As1 P1 Sb2 Sr6 [Pmm2] by r²SCAN => mean distance from P to its 7 nearest neighbours 3.133 Å